We ran transition-state theory on r²SCAN+rVV10 on a single Zn adatom at an A step (with a square microfacet) of Ir(111) (remark: this method missed its lab check on barriers) and found that its ledge-diffusion hop rate per path along the step bottom at 25 °C is 63 s⁻¹, its ledge-diffusion hop rate per path along the step bottom at 100 °C is 9900 s⁻¹, its ledge-diffusion hop rate per path along the step bottom at 250 °C is 3.2e+06 s⁻¹ and its ledge-diffusion hop rate per path along the step bottom at 400 °C is 7.7e+07 s⁻¹.

We ran transition-state theory on r²SCAN+rVV10 on W/Mg(0001) (single adatom, B step, triangular microfacet) (remark: this method missed its lab check on barriers; the search for paths was incomplete; the adatom is metastable, as it's lower once it enters or rearranges the surface; a saddle lies slightly off the traced path; functionals disagree on its spin; the prefactor is assumed, and may be tenfold off; only a scale, as the barrier is under 3 kT) and found that its ledge-diffusion hop rate per path along the step bottom at 400 °C is 8.4e+10 s⁻¹.

When a single Mn adatom at a B step (with a triangular microfacet) of Au(111) is calculated with transition-state theory on RPBE with r²SCAN+rVV10's prefactor (remark: the same calculation in r2SCAN+rVV10 missed its lab check on barriers; the adatom is metastable, as it's lower once it enters or rearranges the surface), the ledge-diffusion hop rate per path along the step bottom at 25 °C is 4.3e+08 s⁻¹, the ledge-diffusion hop rate per path along the step bottom at 100 °C is 2.4e+09 s⁻¹, the ledge-diffusion hop rate per path along the step bottom at 250 °C is 1.7e+10 s⁻¹ and the ledge-diffusion hop rate per path along the step bottom at 400 °C is 5e+10 s⁻¹.

When Au/Pd(111) (single adatom, B step, triangular microfacet) is calculated with transition-state theory on RPBE with PBEsol's prefactor (remark: the same calculation in r2SCAN+rVV10 missed its lab check on barriers; the slab's magnetism may be an artefact), the ledge-diffusion hop rate per path along the step bottom at 25 °C is 410000 s⁻¹, the ledge-diffusion hop rate per path along the step bottom at 100 °C is 8.6e+06 s⁻¹, the ledge-diffusion hop rate per path along the step bottom at 250 °C is 2.8e+08 s⁻¹ and the ledge-diffusion hop rate per path along the step bottom at 400 °C is 1.9e+09 s⁻¹.

We ran transition-state theory on r²SCAN+rVV10 with PBEsol's prefactor on a single hafnium adatom at an A-type step, with its square microfacet, on Ti(0001) (remark: this method missed its lab check on barriers) and found that its ledge-diffusion hop rate per path along the step bottom at 25 °C is 21 s⁻¹, its ledge-diffusion hop rate per path along the step bottom at 100 °C is 3300 s⁻¹, its ledge-diffusion hop rate per path along the step bottom at 250 °C is 1.1e+06 s⁻¹ and its ledge-diffusion hop rate per path along the step bottom at 400 °C is 2.6e+07 s⁻¹.

When a single Rh adatom at an A step (with a square microfacet) of Os(0001) is calculated with transition-state theory on r²SCAN+rVV10 (remark: this method missed its lab check on barriers), the ledge-diffusion hop rate per path along the step bottom at 25 °C is 1.5e-07 s⁻¹, the ledge-diffusion hop rate per path along the step bottom at 100 °C is 0.0013 s⁻¹, the ledge-diffusion hop rate per path along the step bottom at 250 °C is 41 s⁻¹ and the ledge-diffusion hop rate per path along the step bottom at 400 °C is 13000 s⁻¹.

We ran transition-state theory on PBEsol on Ir/Zr(0001) (single adatom, B step, triangular microfacet) (remark: the same calculation in r2SCAN+rVV10 missed its lab check on barriers; only a scale, as the barrier is under 3 kT) and found that its ledge-diffusion hop rate per path along the step bottom at 100 °C is 1.3e+11 s⁻¹, its ledge-diffusion hop rate per path along the step bottom at 250 °C is 2.7e+11 s⁻¹ and its ledge-diffusion hop rate per path along the step bottom at 400 °C is 4.1e+11 s⁻¹.

We ran transition-state theory on r²SCAN+rVV10 on Bi/Cu(111) (single adatom, B step, triangular microfacet) (remark: this method missed its lab check on barriers) and found that its ledge-diffusion hop rate per path along the step bottom at 25 °C is 4.9e+06 s⁻¹, its ledge-diffusion hop rate per path along the step bottom at 100 °C is 5.9e+07 s⁻¹, its ledge-diffusion hop rate per path along the step bottom at 250 °C is 1e+09 s⁻¹ and its ledge-diffusion hop rate per path along the step bottom at 400 °C is 4.8e+09 s⁻¹.

When a single W adatom at a close-packed step of V(110) is calculated with transition-state theory on RPBE with PBEsol's prefactor (remark: the same calculation in r2SCAN+rVV10 missed its lab check on barriers; the adatom is metastable, as it's lower once it enters or rearranges the surface), the ledge-diffusion hop rate per path along the step bottom at 25 °C is 4.2e+06 s⁻¹, the ledge-diffusion hop rate per path along the step bottom at 100 °C is 5.6e+07 s⁻¹, the ledge-diffusion hop rate per path along the step bottom at 250 °C is 1.1e+09 s⁻¹ and the ledge-diffusion hop rate per path along the step bottom at 400 °C is 5.6e+09 s⁻¹.

We ran transition-state theory on PBEsol on Ti/Rh(111) (single adatom, B step, triangular microfacet) (remark: the same calculation in r2SCAN+rVV10 missed its lab check on barriers; only a scale, as the barrier is under 3 kT) and found that its ledge-diffusion hop rate per path along the step bottom at 400 °C is 9.4e+10 s⁻¹.

We ran transition-state theory on PBEsol with r²SCAN+rVV10's prefactor on a single Al adatom at an A-type step on Al(111) with 50% Zn in the edge row, at every other site (remark: the same calculation in r2SCAN+rVV10 missed its lab check on barriers; the adatom is metastable, as it's lower once it enters or rearranges the surface; the added element's arrangement is assumed) and found that its ledge-diffusion hop rate per path along the step bottom at 25 °C is 1.1e+06 s⁻¹, its ledge-diffusion hop rate per path along the step bottom at 100 °C is 2.6e+07 s⁻¹, its ledge-diffusion hop rate per path along the step bottom at 250 °C is 8.9e+08 s⁻¹ and its ledge-diffusion hop rate per path along the step bottom at 400 °C is 6.4e+09 s⁻¹.